## Rh2PtInB (space group P4/mmm)
DFT-PBEsol results
B0: 218 GPa

## Cd3Zn2Se4Te (space group Cm)
DFT-HSE06 results
calculated energy band gap: 1.52 eV

## Nb3Fe3Ni3InGa2 (space group Imm2)
DFT-r2SCAN results
electronic density of states near the Fermi level (within about 0.4 eV): 0.445 states/eV per atom
spin polarization ratio near the Fermi energy: 2.56 %
largest normal-mode wavenumber at the simulation cell's Brillouin-zone center: 248.2 cm^-1
maximum site-projected spin moment: 1.644 Bohr magnetons
energy of mixing ΔE_mix (reference states: NbFeNiGa and NbFeNiIn, both in space group F-43m): 9.214 meV/atom

## Sn3TeS2Se3 (space group P3m1)
r²SCAN+D3(BJ) results
mass density: 5.539 g/cc
average nearest-neighbor distance: 2.696 Å
a-axis lattice constant: 3.807 Å
cell parameter along the c axis: 18.75 Å
mean distance between the tin site and the 6 closest atoms: 2.708 Å